First-principles data

With r2SCAN+rVV10 shifted to the HSE06 gap, we obtain for K2SeS2 (Cmc2_1) an index of refraction for a-polarized light (589 nm) of 2.75, an index of refraction for b-polarized light (589 nm) of 1.95 and a refractive index n in the crystallographic c direction at λ = 589 nm of 2.56.
With r²SCAN, we obtain for WMo14Al (P4/mmm) a principal EFG component V_zz at the W site of -3.24 ×10²¹ V/m², an EFG asymmetry (W) of 0.00, a principal EFG component V_zz at the Al site of -0.06 ×10²¹ V/m², an EFG asymmetry (Al) of 0.00, a modulus of the aluminum nuclear quadrupole coupling e²Qq/h of 0.230 MHz and a highest NQR transition frequency for Al of 0.069 MHz.
Calculations on Sc2FeSnC (P4/mmm) with r²SCAN (remark: metallic, and in good metals electrons carry most of the heat) yield a B/G of 1.54, a longitudinal elastic wave velocity (v_l) of 6.11 km s⁻¹, a transverse wave speed c_T of 3.60 km s⁻¹, a mean sound velocity v_m of 3.99 km s⁻¹, a Θ_D of 467 K and a κ_ph,min of 1.1 W/(m K).
With r²SCAN, we obtain for Sc5Pd4In (P4/mmm) a shear modulus G of 39.1 GPa, a Young's modulus E of 104 GPa, a negative ratio of transverse to axial strain of 0.34, a ρ of 6.77 g/cm3, a hydrostatic bulk modulus of 106 GPa and an A^U of 0.30.
With r2SCAN+rVV10, we obtain for Rb2Pt3Se4 (Fmmm) an average volume per atom of 26.6 A^3/atom.
With r²SCAN, we obtain for GdCoC2 (Amm2) a mean imaginary part of the interband dielectric function from 800 to 2500 nm of 16.
With r²SCAN, we obtain for ScIr2Ga2 (P4/mbm) an interband contribution to ε_2 at 3 eV of 9.2 and an interband contribution to ε_2 at 5 eV of 10.
With r2SCAN+U shifted to the HSE06 gap, we obtain for NaFeCr2O8 (C2/m) a principal index of refraction at λ = 589 nm with vibration direction 40° from c of 2.26, a RI at 589 nm (vibration direction 40° from a) of 2.30 and an index of refraction for b-polarized light (589 nm) of 2.36.
With r²SCAN, we obtain for CoRh5 (P4/mmm) a mean Bader charge on cobalt atoms of 0.38 e and a mean Bader charge on rhodium atoms of -0.08 e.
With r2SCAN+rVV10, we obtain for La4BiSb2 (I-42d) a shear modulus G of 28.5 GPa, a Young's modulus E of 71.5 GPa, a negative ratio of transverse to axial strain of 0.25, a ρ of 7.25 g/cm3, a hydrostatic bulk modulus of 48.4 GPa and an A^U of 0.29.
With r²SCAN, we obtain for Mg3Pd3Zn2 (Immm) an interband contribution to ε_2 at 3 eV of 7.0 and an interband contribution to ε_2 at 5 eV of 4.7.
Calculations on RbCdAuSe2 (Cmme) with r2SCAN+rVV10 yield a first-neighbor distance r(Au–Se) of 2.43 Å, a first-neighbor distance r(Cd–Se) of 2.71 Å and a first-neighbor distance r(Rb–Se) of 3.52 Å.
Calculations on AcAl2AmO6 (P4_2/ncm) with r²SCAN yield an Am local moment of 5.61 Bohr magnetons.
Calculations on LaRu2C2 (Fddd) with r²SCAN yield a σ_abs/V for a small spherical nanoparticle in water at λ = 400–700 nm of 11 μm²/μm³ and a σ_abs/V for a small spherical nanoparticle in water at λ = 700–1350 nm of 5.4 μm²/μm³.
Calculations on Ni5SnSi (P4/mmm) with r²SCAN yield a per-atom electron population of the occupied Si(3p) states of 3.2 and an occupied Si 3p band centre relative to E_F of -4.27 eV.
Calculations on C6N2Se2S2Cl2 (P2_1/c) with r2SCAN+rVV10 yield an elastic stiffness constant C46 of 0.9 GPa.
Calculations on CsMnScSe3 (Cmcm) with r²SCAN yield a Néel temperature T_N of 148 K, a T_MFA of 315 K, a Curie–Weiss temperature of -391 K, a total magnon bandwidth W_mag of 38 meV and a maximum spin-wave velocity of 23 km s⁻¹.
Calculations on C12H10Br2Te (I4_1) with r2SCAN+rVV10 yield a ΔH_f of -0.01 eV/atom.
Calculations on Ca3La2Pd4 (P2_1/c) with r²SCAN yield an average volume per atom of 25.2 A^3/atom.
Calculations on V3(PO4)2 (vanadium(II) phosphate) (P2_1/c) with r2SCAN+U yield an elastic stiffness constant C44 of 45.2 GPa, an elastic stiffness constant C55 of 32.1 GPa, an elastic stiffness constant C66 of 36.6 GPa, an elastic stiffness constant C15 of -17.7 GPa, an elastic stiffness constant C25 of 6.6 GPa and an elastic stiffness constant C35 of -1.7 GPa.
Calculations on LaCoAl (C2/m) with r²SCAN yield a N_5d(E_F) of La in states/(eV·La atom) of 0.35, a N_4f(E_F) of La in states/(eV·La atom) of 0.087, a N_3d(E_F) of Co in states/(eV·Co atom) of 0.80 and a N_3p(E_F) of Al in states/(eV·Al atom) of 0.50.
Calculations on MnCo2Zn2 (R-3m) with r²SCAN yield an average volume per atom of 12.2 A^3/atom.
With r2SCAN+rVV10, we obtain for Tl2PmSmSe4 (P2/m) a ΔH_f of -1.60 eV/atom.
With r²SCAN, we obtain for Y8C4Bi (C2/m) a DOS at the Fermi level of 0.42 per eV per atom.